DFT results

Compound	Symmetry	Functional	Remark	Enthalpy of formation [eV per atom]
CuAgRbBr₄	P4₂/mmc, tetragonal	PBE	doubtful: it includes the strain energy of another functional's geometry	-0.74
In5ScN6	P31m	PET-MAD-S 1.6 (machine-learned potential)	-	-0.41